r2SCAN molecular dynamics run on clean Mo(110) + 7.2 H/nm², recoil ejection of Mo from the surface, kick along the outward normal to the Mo atom, which has 10 Mo-Mo and 2 Mo-H bonds to the surface and lies 1.11 Å below the highest atom, 0.84 nm² cell at 0 K (remark: this method missed its lab check on differences between elements' cohesive energies; it passes close to another atom; from the kinematics of one elastic head-on hit from behind, so not a sputtering threshold) finished: minimum He ion energy to give the threshold recoil = 51.5 eV, minimum Ne ion energy to give the threshold recoil = 13.8 eV, minimum Ar ion energy to give the threshold recoil = 9.54 eV, minimum Kr ion energy to give the threshold recoil = 7.96 eV, minimum Xe ion energy to give the threshold recoil = 8.12 eV, minimum electron energy to give the threshold recoil = 273 keV